DFT results

formula  case  functional  remark  Ga 1s BE shift (initial state only) vs. mean Ga BE of the defect-free film [eV]  initial-state Ga 1s core-level shift (CLS) from the same atom's binding energy in the pristine structure [eV]
amorphous InGaZnO4  Ga atom (bonded to 4 O; 3.20 Å from the defect) at an O vacancy holding one H (charge -1; as H on metal; the missing O was bonded to 3 In and 1 Zn; nearest metals Zn at 1.6 Å, In at 2.0 Å, In at 2.3 Å, In at 2.5 Å and Ga at 3.6 Å)  DFT (r2SCAN)  not checked against measurements; a learned potential made the glass; metals trap two of the electrons, and in HSE06 such forms are almost never as stable as charge +1; without the cell's charged background, about 0.2 eV higher per unit of positive charge; with the core hole its sign may differ  -0.35  -0.25